Computed values

| formula | space group | case | functional | remark | highest phonon wavenumber at q = 0 (without LO–TO splitting) [1/cm] |
|---|---|---|---|---|---|
| Ba₅P₄ | Cmce | +1.5% biaxial strain in the (001) plane | r2SCAN | without LO-TO splitting | 364 |
| Be₂Ge₂P₃As | C2 | - | PET-OMat-S (machine-learned potential) | without LO-TO splitting | 591 |
| AuCsS₃ | C2/c | - | r2SCAN | without LO-TO splitting | 438 |
| AlCu | Pnma | on the lattice of AuAl | PBEsol | without LO-TO splitting | 250 |
| IrPt | Pmma | - | HSE06 | without LO-TO splitting | 192 |
| Ag₄Cl₃Br | I4̄2m | +1.5% uniaxial strain along [001] | r²SCAN+D3(BJ)-ATM | without LO-TO splitting | 203 |
| SrCuTeF | P4/nmm | +2.4% uniaxial strain along [100], other dimensions held | PBEsol | without LO-TO splitting | 263 |
| GaCo₃Mn₂ | Cmmm | - | PBEsol | without LO-TO splitting | 298 |